gas-phase reaction CH3CH(CH3)OH → CH3C(CH3)OH + H by rev-vdW-DF2//PBE0-D3(BJ) (remark: not checked against measurements) -> reaction enthalpy at 298 K 378.4 kJ/mol
intermetallic PtAl [P2_13], unsupported (100) film with a thickness of 2.93 nm, made, 24-atomic-layer slab, Al/Pt termination on both sides, each cut 0.92 Å above the adjacent Al/Pt layer by DFT (r2SCAN) -> relaxed d_1,2 (top layer = 1) 0.731 Å, relaxed d_2,3 (top layer = 1) 1.616 Å, relaxed d_3,4 (top layer = 1) 0.859 Å
BBr2⁻ + Br dissociation channel of isolated BBr3⁻ by ωB97M-V//ωB97X-D3(BJ) (remark: not checked against measurements) -> dissociation energy at 0 K 3.35 eV
SiH3I_ads → SiH2I_ads + H_ads on silicon-terminated NbSi2(10-12) by rev-vdW-DF2 (remark: it probably has a faster way to split; the saddle is mainly another motion than the bond's breaking) -> silicon-hydrogen distance in the activated complex (bond being broken) 1.51 Å, abs(ν_imag) at the TS, rigid slab 23 cm⁻¹, net QTAIM charge on the adsorbate in the transition state 0.01 e, zero-point energy correction to the forward activation energy -0.02 eV
unsupported 6-cation-layer ZrO2 (001) slab cleaved from the monoclinic P21/c phase, 1 HCl(ads) per side per cell, cell area 27 Å² by one-shot HSE06 on r2SCAN+rVV10 orbitals and geometries (remark: not checked against measurements; sensitive to the arrangement of H) -> ionization energy shift with respect to the bare film (referenced to the bulk band edge, average of both faces) 0.02 eV
AsGeSe [Pnna], Cl at the Se position (Cl_Se) by hybrid DFT (HSE06) -> nearest-neighbour Cl–Ge distance, charge state +1 2.33 Å, displacement of Cl from the lattice site in charge state +1 0.28 Å, nearest-neighbour Cl–Ge distance, charge state 0 2.28 Å, displacement of Cl from the lattice site in charge state 0 0.47 Å, nearest-neighbour Cl–Ge distance, charge state -1 2.19 Å, displacement of Cl from the lattice site in charge state -1 0.15 Å
reaction Al(iPr-amd)(CH3)* → Al(CH3)* + iPr-amd* on Al-terminated θ-CuAl2(001), iPr-amd: N,N'-diisopropylacetamidinate by harmonic transition-state theory on rev-vdW-DF2 (remark: this method missed its lab check on barriers; the saddle has no imaginary mode on a rigid slab) -> log10 of the forward rate coefficient in s⁻¹ at 200 °C 2.7, log10 of the forward rate coefficient in s⁻¹ at 300 °C 4.4, log10 of the forward rate coefficient in s⁻¹ at 400 °C 5.7, log₁₀(k_−1/s⁻¹), reverse step, per site with θ = 1 for each reacting adsorbate, T = 300 °C 2.6
*CH3CC(O)CCHCHC + *O → *CH2CC(O)CCHCHC + *OH on Ir(111) by rev-vdW-DF2 (remark: not checked against measurements) -> Δ_rE for separately adsorbed species 0.02 eV
pristine monoclinic HfO2(-111), C atom (bonded to 3 H and Ga; C-Ga 1.99 Å) of intact adsorbed GaMe3, coverage 0.76 × 10¹⁴ cm⁻² by r2SCAN ΔSCF on r2SCAN+rVV10 geometries (remark: its lab check passed, but had no case like this) -> BE(C 1s) relative to E_vac of the surface prior to adsorption (single-line experimental calibration) 288.57 eV
hydrogenated amorphous silicon carbonitride (SiCN:H) with 21% H (modelled as Si46N32C26H28), one Kr atom, at one cell's bottleneck, in a ring of 6 Si, 3 C and 3 N atoms, centred 0.7 Å from the nearest atom of the undisturbed glass, closest contact Kr to H 2.34 Å by r2SCAN+rVV10 (remark: not checked against measurements; the glass is a bond-switching model; bonds of the glass change) -> permeation energy barrier ΔE_perm (top of the easiest pathway through the glass, with the free gas as zero) 5.23 eV, zero-point contribution to the permeation barrier 0.03 eV
polar orthorhombic (Pca2_1) HfO2, Al on 12.5% of cation sites, Ti on 6.25% of cation sites, compensating O vacancies on 3.12% of O sites, σ = 0, Hf26Al4Ti2O62 SQS (one configuration), monodomain, direction 1 = longest axis, direction 3 = +P defined from the fluorite structure by hybrid DFT (HSE06) (remark: not checked against measurements; the polar phase is strongly distorted) -> piezoelectric stress coefficient e33 -2.16 C/m², piezoelectric stress coefficient e31 -2.63 C/m², piezoelectric stress coefficient e32 -1.46 C/m², piezoelectric stress coefficient e15 -0.35 C/m², piezoelectric stress coefficient e24 0.88 C/m²
W(110) surface reaction step Al(CH3)3Cl(s) + WOCl3(s) → Al(CH3)2Cl(s) + WO(CH3)Cl3(s), with (s) denoting an adsorbed surface species by harmonic transition-state theory on r2SCAN+rVV10//rev-vdW-DF2 (remark: the same calculation in rev-vdW-DF2 missed its lab check on barriers; a bond is so stretched that an adsorbate may be little more than its pieces; the barrier may be far too high, as the path may not begin at the reactant's lowest pose; only an estimate, as no saddle converged; further bonds break past the saddle) -> log10 of the forward reaction rate per site in s⁻¹ at unit coverages and 200 °C -22.9, log10 of the forward reaction rate per site in s⁻¹ at unit coverages and 300 °C -16.3, log10 of the forward reaction rate per site in s⁻¹ at unit coverages and 400 °C -11.7
isolated neutral F–Se diatomic system, lowest state found, referenced to the free atoms by scalar-relativistic LDA (remark: not checked against measurements) -> E_int at R = 0.15 Å 10184.9 eV, E_int at R = 0.2 Å 5867.4 eV, E_int at R = 0.25 Å 3765.0 eV, E_int at R = 0.3 Å 2481.4 eV, E_int at R = 0.35 Å 1681.4 eV, E_int at R = 0.4 Å 1173.8 eV
gas-phase reaction SiH2(NMe3) → SiH2 + NMe3 by ωB97M(2)//PBE0-D3(BJ) (remark: not checked against measurements) -> BDE at 298 K 142.5 kJ/mol
SiGe:B (F-43m, [B] = 1.5×10²¹ cm⁻³, 6.25% of the Si sublattice), atomically ordered alloy, neutral dopants on a regular lattice, r2SCAN cell of the dopant-free crystal, SOC off by LAK on r2SCAN geometries (remark: not checked against measurements) -> hole–dopant scattering potential (rms matrix element × cell volume) for states 0.80 Å⁻¹ apart and 0.36 eV from the band edge 5 eV Å³
InGaZnO4 (amorphous, quench rate = 270 K/ps), Ga atom (bonded to 4 O; 3.06 Å from the defect) at an O vacancy (charge 0; the missing O was bonded to 2 In and 1 Ga; nearest metals In at 1.7 Å, In at 2.1 Å, Ga at 2.4 Å, Ga at 3.1 Å and Ga at 3.4 Å) by DFT (r2SCAN) (remark: not checked against measurements; a learned potential made the glass; the structure isn't a minimum in HSE06; with the core hole its sign may differ) -> initial-state gallium 1s core-electron binding energy minus its mean value in the film without defects 0.20 eV, Ga 1s BE shift (initial state only, same atom, defective minus pristine) 0.04 eV
a regular Ga-O bond near the interface of amorphous Al2O3 on amorphous InGa3Zn2O8, 1.3 Å into the amorphous Al2O3 from interface 1, total charge 0, reaction: among the atoms of Ga-O + H2, a step that breaks H-H and forms O-H and Al-H by RPBE (remark: one path at one site in one model; a more direct path may be much lower; a higher saddle may be missing; not checked against measurements) -> activation barrier in the forward direction 1.41 eV, activation energy for the reverse reaction, E_a,r 0.59 eV
amorphous In-Ga-O with In:Ga = 2:1, O atom (of those within 4 Å) whose 1s level changes most at an O vacancy holding one H (charge +1) by HSE06 on r2SCAN geometries (remark: such values missed their lab check; a learned potential made the glass; some sites include a lasting rearrangement of the glass) -> ¹⁷O C_Q magnitude (mean of 5 sites) 4.14 MHz, minimum magnitude of the ¹⁷O quadrupolar coupling constant C_Q over 5 sites 2.73 MHz, greatest magnitude of C_Q = e²qQ/h for ¹⁷O among 5 sites 5.36 MHz, SD (1σ) of abs(C_Q) for ¹⁷O over 5 sites 1.21 MHz
Sc4C3 [I-43d] by RPBE//rev-vdW-DF2 (remark: not checked against measurements) -> Gibbs free energy of formation at 200 °C (harmonic approximation) -0.482 eV atom⁻¹, Gibbs free energy of formation at 300 °C (harmonic approximation) -0.481 eV atom⁻¹, Gibbs free energy of formation at 400 °C (harmonic approximation) -0.479 eV atom⁻¹
a-In–Ga–Zn–O with cation ratio In:Ga:Zn = 2:3:1, 24 In atoms, defect-free quenched configuration #2 by DFT (r2SCAN) (remark: not checked against measurements; a learned potential made the glass) -> std dev of initial-state ΔBE(In 1s) over atomic sites 0.31 eV, most negative In 1s core-level binding-energy shift from the average (initial-state approximation) -0.69 eV, max. initial-state In 1s BE shift (vs. the mean of these In atoms) 0.48 eV
β-Ga2O3 [C2/m], As at the O position (As_O), at the O site with 4 Ga neighbors (average distance 2.01 Å), spin moment 0 μB in the +3 charge state and 1 μB in the +2 charge state, with the +2 charge state in a metastable structure by hybrid DFT (HSE06) (remark: it has rearranged away from the named sites; one charge is never the lowest (negative U); the host also self-traps holes; such energies were too low in their lab check) -> vertical optical emission energy, defect to valence band, charge +2 before capture 1.60 eV
CSi [P6_3mc], substitutional Ti on the Si site at the (5,3) triple Shockley stacking fault on the (0001) plane, polytype 4H, Zhdanov sequence running towards the Si face, q = 0, referenced to its cubic (k) site in the bulk by r2SCAN (VASP) (remark: not checked against measurements) -> site energy E_site in cubic (ABC) stacking at a distance of 0.9 Å from the central plane of the fault in the anion-face direction 0.085 eV, E_site at d = 1.6 Å from the fault center (cation-face side, hexagonal layer) 0.103 eV, site energy E_site in cubic (ABC) stacking at a distance of 3.5 Å from the central plane of the fault in the anion-face direction 0.091 eV, site energy at 4.1 Å from the fault center toward the cation face (cubic stacking) 0.008 eV, E_site at d = 14.2 Å from the fault center (cation-face side, hexagonal layer) 0.110 eV
formation of GeHF2(OH) and SiH4 from H2O and GeHF2(SiH3) in aqueous solution, in pure water, 1 M undissociated molecules, continuum solvation only by r2SCAN-D4/SMD//B3LYP-D4 (remark: checked against only a few measurements) -> Gibbs free energy of reaction at 25 °C -32.7 kJ/mol
SiGe:Tl (F-43m, [Tl] = 1.5×10²¹ cm⁻³, 6.25% of the Ge sublattice), atomically ordered alloy, neutral dopants on a regular lattice, r2SCAN cell of the dopant-free crystal, SOC off by DFT (r2SCAN) (remark: not checked against measurements) -> number of mobile holes per impurity atom 1
aluminum nitride AlN [P6_3mc], (0001) ESF by HSE06 on r2SCAN geometries -> electron potential-energy step across the fault, towards the cation face -0.859 eV
AlH3 adsorbed on Al3Sc(111) exposing both Al and Sc atoms by rev-vdW-DF2 (remark: some starts fell apart, so it may be short-lived) -> adsorption-induced change in zero-point energy 0.05 eV, adsorbate net charge from Bader charge analysis -0.93 e, ΔWF on adsorption, 1.16 nm² per adsorbate 0.04 eV, highest harmonic wavenumber of the adsorbate 1897 cm⁻¹
gaseous SnHCl, name: chlorohydridotin by binary-encounter-Bethe (BEB) theory on Hartree-Fock orbitals with an ωB97M-V threshold (remark: not checked against measurements) -> ⟨σ_ion v⟩ for Maxwellian electrons at kT_e = 2 eV 3.8e-16 m³/s, ⟨σ_ion v⟩ for Maxwellian electrons at kT_e = 3 eV 2.7e-15 m³/s, ⟨σ_ion v⟩ for Maxwellian electrons at kT_e = 5 eV 1.6e-14 m³/s, ⟨σ_ion v⟩ for Maxwellian electrons at kT_e = 10 eV 7e-14 m³/s
free-electron attachment to vapor-phase WOF4(AsH3) releasing one oxygen atom and leaving WF4(AsH3)⁻ as a loosely bound adduct of its fragments by B2GP-PLYP-D3(BJ)//ωB97X-D3(BJ) (remark: not checked against measurements) -> 0 K thermochemical threshold energy 5.65 eV
tetragonal (P42/nmc) HfO2 with In on 6.25% of the cation sites and compensating vacancies on 1.56% of the O sites, clamped to the polar phase's (111) plane at +2% biaxial strain, in its own lowest orientation, one quasi-random Hf30In2O63 cell by DFT (r2SCAN) (remark: not checked against measurements; the tetragonal cell is distorted, and is tetragonal only on average) -> computed E_gap (counting any defect levels) 4.22 eV
an As dangling bond (backed by one Al, one Ga and one In) with added OH near the interface of Al2O3 on As-terminated In0.5Ga0.5As(001), 0.8 Å into the In0.5Ga0.5As from interface 2, the lower As-terminated (001) face of In0.5Ga0.5As against Al2O3 by hybrid DFT (HSE06) (remark: one site in one model; shallow levels aren't counted; a lower structure may be missing; the passivant also bonds to other atoms; the passivant doesn't stay bonded at the defect; the defect moves or rebonds away from this site; a nearby site is lower; a lower state of another sort isn't counted) -> energetically favoured charge state with E_F at the top of the In0.5Ga0.5As valence band 0.00 e, equilibrium charge state with E_F at the conduction band edge of In0.5Ga0.5As -2 e
TiN (100), bare, reaction Mo(PhEt)2 → Mo(PhEt)* + PhEt* (Mo(PhEt)2 = bis(ethylbenzene)molybdenum), 1.16 nm² slab cell, gas phase at 10 Pa by transition-state theory on rev-vdW-DF2//r2SCAN+rVV10 (remark: this method missed its lab check on sticking probabilities; a by-product's leaving isn't counted; a structure isn't fully relaxed; crowded by its periodic images; from a constrained structure, not a true saddle; with estimated vibrations) -> log10 of the net rate per site in s⁻¹ at 150 °C, ignoring competing reactions -3.8, log10 of the net rate per site in s⁻¹ at 250 °C, ignoring competing reactions -3.4, log10 of the net rate per site in s⁻¹ at 350 °C, ignoring competing reactions -3.1, log10 of the net rate per site in s⁻¹ at 450 °C, ignoring competing reactions -2.9
tetragonal GeO2, N–N complex (N_O–N_O), charge +2, atom: N with 1 N at 1.24 Å and 2 Ge at 1.87 to 2.12 Å, part of the defect by r2SCAN ΔSCF (remark: such values missed their lab check) -> N 1s binding energy minus that of nitrogen substituting for oxygen in charge state -1 4.55 eV, initial-state contribution to the N 1s core-level shift relative to substitutional N on the O site in charge state -1 4.96 eV, final-state contribution to the N 1s core-level shift relative to N on the O site in charge state -1 -0.41 eV